Simulation summary

ZrPt6Cu (space group No. 123)
functional: r²SCAN
N(E) within ~0.4 eV of E_F: 0.747 states/eV per atom

SnHg3S4 (space group No. 121), In substitutional on Sn, substituted fraction x = 1/4
functional: HSE
remark: doubtful: it includes the strain energy of another functional's geometry
substitution energy: -0.60 eV

Zr3V3C (space group No. 227)
functional: r²SCAN-L
N(E) within ~0.4 eV of E_F: 1.333 states/eV per atom

Ta6Nb(100) slab (space group No. 12), 10.3 Å thick
functional: PBEsol+DMFT
largest long-lived d-shell local moment in the paramagnetic state: 0.039 Bohr magnetons
maximum instantaneous local moment of a d shell: 1.713 Bohr magnetons
quasiparticle mass enhancement: 1.010

Cd3SeTe2 (space group No. 9)
functional: MACE-MPA-0+D3(BJ) (machine-learned potential)
ΔE_f: -0.43 eV atom⁻¹

Mg3Y3CuSi2(10-10) slab (space group No. 189), 18.5 Å thick
functional: r²SCAN
N(E) within ~0.2 eV of E_F: 0.387 states/eV per atom

Ag2SnGeTe4 (space group Fmm2), neutral H interstitial, 32-atom cell, from the pure elements
functional: HSE
remark: doubtful: it includes the strain energy of another functional's geometry
E_form: 0.97 eV

PtIn5 (space group No. 11)
functional: r²SCAN
N(E) within ~0.4 eV of E_F: 0.378 states/eV per atom